First-principles data

optB88-vdW on rev-vdW-DF2 geometries predicts that an ordered monolayer of the alcohol C4H10O (R-OH → RO* + H*, R = butyl, H* on a surface anion) on bare β-Ga2O3(010) (2.91 molecules per nm², 2 per cell) (remark: not checked against measurements; the uncoated surface has a lower, rebuilt form) has an energy of reaction per attached molecule starting from the unfunctionalised substrate and the gas (negative if downhill) of -2.42 eV.

r2SCAN with HSE06 band edges gives a K_i center in ordered Hf0.5Zr0.5O2 in P-1 (ordered alloy, at the chemical-potential limit that minimizes the defect formation energy, μ_K = -0.03 eV referenced to the element) (remark: a lower state may be missing; the defect may not keep this charge in a larger cell; not checked against measurements) a defect formation energy at the valence band maximum (q = -1) of 11.45 eV and a defect formation energy at the valence band maximum (q = -3) of 22.35 eV.

finite-field PBEsol predicts that those unreacted Si-H bonds that were held in place (4 per cell) around the step O-H* + SiMe3(NMe2) → O-SiMe3* + HNMe2 on OH/H-terminated Si(100)-(2×1) (one of each per dimer, all OH on the same side of the dimer row) (cell area 1.2 nm²) (remark: not checked against measurements; each bond is taken as a local mode) has a sum of the infrared intensities of their stretching vibrations before the step, for light polarized along the surface normal of 57 km/mol.

DFT-PBEsol predicts that N diffusion along the Σ5 (210)[001] symmetric tilt grain boundary in fcc Cu (remark: the same calculation in r2SCAN missed its lab check) has a segregation energy referenced to the solute's lowest-energy site in bulk Cu (negative values favor segregation) of -0.75 eV.

DD-PBE0 on HSE06 geometries gives Mn on Zr's site in monoclinic ZrO2 in P21/c (charge 0, spin 3/2, about C1 symmetry, nucleus: Zr with 7 O at 2.04 to 2.26 Å, 3.12 Å from the atom with the most spin) (remark: hardly checked against measurements for such a metal; the isotropic part is numerically unsure by about 3 MHz; the isotropic part lacks core polarization) a ⁹¹Zr isotropic hyperfine coupling constant of -6.14 MHz.

HSE06 on r2SCAN+rVV10 geometries predicts that Pca2₁ Hf0.5Zr0.5O2 with 3.12% Zn on cation sites, compensated by vacancies on 1.56% of O sites ((111)-oriented film at -2% epitaxial strain, biaxial, one Zr16Hf15ZnO63 special quasirandom structure, uniform switching through the Pbcm phase, oxygen ions passing through the cation planes) has a theoretical energy gap (at the transition state) of 5.0 eV.

DFT-HSE06 predicts that the La_Hf–P_Si pair in zircon-type HfSiO4 (lowest-energy configuration for each charge state) (remark: not checked against measurements) has a formation energy relative to the unstrained crystal at -1.5% hydrostatic volume strain, defect charge 0 of 347 meV, a formation energy relative to the unstrained crystal at +1.5% hydrostatic volume strain, defect charge 0 of -341 meV, a formation enthalpy change of the defect in charge state 0 with -2% equibiaxial strain in the (001) plane of 748 meV, a formation enthalpy change of the defect in charge state 0 with +2% equibiaxial strain in the (001) plane of -698 meV, a change in defect formation energy at -1% strain under uniaxial stress along [100] for charge state 0, most favorable orientation of 174 meV and a change in defect formation energy at +1% strain under uniaxial stress along [100] for charge state 0, most favorable orientation of -173 meV.

DFT-r2SCAN gives a-SiOₓ with x = 1.75 and one extra In atom (total cell charge 0, mean over cells of the lowest-energy site) (remark: not checked against measurements; the glass is a bond-switching model) a solution energy relative to bulk In of 1.90 eV and an E_sol vs. isolated In atom of -0.50 eV.

r2SCAN+rVV10 gives the reaction C-C + HBr → C-Br + H-C of one molecule with one C-C bond in C96H54 model of a-C:H at 36 at% H (at one 1.58 Å bond picked for a low transition state, with the attacked C bonded to 4 C, and the leaving C to 1 H and 2 C at angles of 110° and 125° to the bond) (remark: the glass is a bond-switching model; a higher saddle may lie on the way) a theoretical Eg(Γ) at the transition state of 0.92 eV.

DFT-PBEsol predicts that Ag at the (21-31) twin boundary in hcp Ru (one solute atom per 0.93 nm²) (remark: the same calculation in r2SCAN missed its lab check) has an E_seg at the most favorable segregation site, relative to a substitutional site in bulk Ru (negative if bound) of -0.90 eV.

RPBE on rescaled rev-vdW-DF2 geometries predicts that subsurface interstitial C under the Si/Ti-terminated C54-TiSi2(131) surface (axes a < b < c, 1.4 C atoms/nm², most stable site 2.15 to 4.3 Å deep) (remark: the same calculation in rev-vdW-DF2 missed its lab check on pure metals) has a reaction energy for CH4(g) → C(absorbed) + 2 H2(g) (negative if exothermic) of 3.24 eV and an energy relative to the C adatom of 1.18 eV.

DFT-HSE06 predicts that As_Ga near the Al2O3/As-terminated In0.5Ga0.5As(001) interface (5.4 Å into the In0.5Ga0.5As from interface 2, lower As-terminated (001) In0.5Ga0.5As surface against Al2O3, 4 As nearest neighbours) (remark: one site in one model) has a net spin polarization N↑ − N↓ in charge state 0 of 0.00 Bohr magnetons, a nearest-neighbour distance of the As atom (As–As), q = 0 of 2.548 angstrom and an IAO partial charge on As (charge state 0) of 0.20 e.

DFT-r2SCAN predicts that a Zn atom (with a share of the trapped electrons; neighbours O at 1.94, 2.02 and 2.04 Å; nearest metal Zn at 2.69 Å; 1.44 Å from the defect) at an O vacancy with one H 3.0 Å away (charge -1; as H on metal; the missing O was bonded to 1 In and 3 Zn; the metals nearest to the vacant site are Zn at 1.4 Å, Zn at 1.5 Å, In at 2.1 Å, Zn at 2.5 Å and Zn at 3.2 Å) in amorphous indium zinc oxide with an atomic In:Zn ratio of 1:3 (remark: not checked against measurements; a learned potential made the glass; it may ionize in a larger cell; metals trap two of the electrons, and in HSE06 such forms are almost never as stable as charge +1; without the cell's charged background, about 0.2 eV higher per unit of positive charge; with the core hole its sign may differ) has an initial-state chemical shift of the Zn 1s binding energy from its mean in the defect-free film of 0.64 eV and a change in the atom's initial-state Zn 1s binding energy on introducing the defect of 0.68 eV.

DFT-HSE06 gives the Mg_Hf–W_Hf pair in monoclinic HfO2 (charge -1, spin 1/2, about C1 symmetry, nucleus: Hf with 7 O at 2.04 to 2.24 Å, 3.48 Å from the atom with the most spin) a N↑ − N↓ in the atom's Voronoi cell of 0.001 electrons and a d-projected spin magnetization within the atom's PAW sphere of 0.001 electrons.

DFT-r2SCAN gives Ti at the coincidence interface of Rh(111) with N-terminated wurtzite AlN(000-1) (substituting on the most compressed Rh site, one solute atom per 0.75 nm², matched at 4:3 surface cells, rotated by 30°, AlN strained by -0.1% and -0.1%) (remark: not checked against measurements; an idealized interface, with no sites tried inside the AlN) a segregation energy relative to a substitutional site in bulk Rh (negative = favorable segregation) of -0.24 eV.

DFT-HSE06 gives Cd on Hf's site in 1T-HfS2 in P-3m1 a nearest-neighbour Cd–S distance, charge state 0 of 2.47 angstrom, an off-centre displacement of the Cd atom at charge 0 of 0.57 angstrom, a nearest-neighbour Cd–S distance, charge state -1 of 2.61 angstrom, an off-centre displacement of the Cd atom at charge -1 of 0.00 angstrom, a nearest-neighbour Cd–S distance, charge state -2 of 2.67 angstrom and an off-centre displacement of the Cd atom at charge -2 of 0.01 angstrom.

harmonic transition-state theory on RPBE//rev-vdW-DF2 gives the reaction MoO(acac)2(OH)* + H* → MoO(acac)2* + H2O* on Mo(111) (acac: acetylacetonate) (remark: the barrier may be far too high, as the path may not begin at the reactant's lowest pose; only an estimate, as no saddle converged) a lg(k_rev/s⁻¹) at 300 °C, site-normalised, unit coverages of -7.0.

DFT-r2SCAN gives substitutional nitrogen (N_O) near the interface in an amorphous Al2O3-on-InGa3Zn2O8 stack, both layers amorphous (z = 1.1 Å into a-InGa3Zn2O8 (z = 0 at interface 1), bonding neighbors: 2 Ga, 1 In) (remark: one site in one model; the glass itself may hold the carrier; includes a wider rearrangement of the stack; not converged with the cell's size; an unsure charge correction; its depth differs with its charge; the same calculation in HSE06 missed its lab check) a (+5/+4) charge transition level above the VBM of amorphous InGa3Zn2O8 of 0.46 eV and a (+4/+3) charge transition level above the VBM of amorphous InGa3Zn2O8 of 0.80 eV.

DFT-HSE06 predicts that the Mg_Si–Si_N pair in beta-Si3N4 in P6_3/m (charge 0, spin 1/2, on the N site with 3 Si at a mean 1.73 Å, about Cs symmetry, nucleus: N with 3 Si at 1.75 to 1.87 Å and 1 Mg at 2.18 Å, 3.17 Å from the atom with the most spin) has an isotropic hyperfine parameter A_iso of ¹⁴N of 6.20 MHz, an axial part b of the ¹⁴N hyperfine interaction (A∥ = a_iso + 2b) of 0.57 MHz, a ¹⁴N quadrupole coupling constant e²qQ/h of -1.38 MHz, an electric field gradient asymmetry parameter of 0.60, a N↑ − N↓ in the atom's Voronoi cell of 0.015 electrons and a l = 0 projected spin population in the atom's PAW sphere of 0.002 electrons.

DFT-r2SCAN gives the Ge_Si–V_O pair in alpha-quartz SiO2 (net magnetization 1 μB (q = +1), 0 μB (q = 0), metastable geometry for q = 0) (remark: one charge is never the lowest (negative U)) an offset ΔQ of the potential energy curve minima for charge states +1 and 0 of 3.34 amu^½ Å and a ΔR_max between charge states +1 and 0 of 0.35 angstrom.

PBEsol ΔSCF on HSE06 geometries predicts that a Si atom (bonded to 3 O at 1.64 to 1.66 Å and 1 Si at 2.59 Å; 1.9 Å from the defect's centre; 2.1 Å into the amorphous SiO2 from the interface at the Si face (0001) of 4H-SiC) at an O vacancy with added F (charge -1; 0.8 Å into the amorphous SiO2 from the interface at the Si face (0001) of 4H-SiC) in a stack of SiO2/4H-SiC (polar faces) (remark: atoms' shifts narrowly missed their lab check; one small model of the interface; the passivant doesn't stay bonded at the defect; the frozen core made Si's shifts 12% too large in test molecules; includes this model's interface dipole) has an EB(Si 2p) − ⟨EB⟩(Si 2p inside defect-free 4H-SiC) of 0.94 eV, a Si 2p binding energy shift due to initial-state effects, relative to the line averaged over the 4H-SiC interior before the defect is introduced of 0.33 eV and a total minus initial-state Si 2p core-level shift, both referenced to the mean line inside defect-free 4H-SiC of 0.61 eV.

rev-vdW-DF2 predicts that the reaction AlH3(N(CH3)3)* → AlH2(N(CH3)3)* + H* on Ir(111) precovered with 2.5 Me-amd per nm² (1.61 nm² cell, Me-amd: N,N'-dimethylacetamidinate) (remark: this method missed its lab check on clean surfaces' barriers; it may split as it lands) has an activation barrier relative to the adsorbed reactant of 0.32 eV.

transition-state theory with Eckart tunneling on ωB97M-V//ωB97X-D3(BJ) gives the gas-phase protolysis WH2Cp2 + HN(CH3)2 → WH(N(CH3)2)Cp2 + H2 (remark: this method missed its lab check on rates) a log₁₀ of the rate coefficient in cm³ molecule⁻¹ s⁻¹ at 100 °C in the high-pressure limit of -52.6, a log₁₀ of the rate coefficient in cm³ molecule⁻¹ s⁻¹ at 200 °C in the high-pressure limit of -44.6, a log₁₀ of the rate coefficient in cm³ molecule⁻¹ s⁻¹ at 300 °C in the high-pressure limit of -39.4 and a log₁₀ of the rate coefficient in cm³ molecule⁻¹ s⁻¹ at 400 °C in the high-pressure limit of -35.7.

harmonic transition-state theory on r2SCAN+rVV10//rev-vdW-DF2 predicts that the reaction Al(acac)Cl* → Al(acac)* + Cl* on Al-terminated Ni2Al3(10-11) (acac: acetylacetonate) (remark: the same calculation in rev-vdW-DF2 missed its lab check on barriers; the saddle has no imaginary mode on a rigid slab) has a log10 of the rate constant of the forward reaction in s⁻¹ at 200 °C of 5.4, a log10 of the rate constant of the forward reaction in s⁻¹ at 300 °C of 6.7, a log10 of the rate constant of the forward reaction in s⁻¹ at 400 °C of 7.5 and a lg(k_rev/s⁻¹) at 300 °C, site-normalised, unit coverages of 9.5.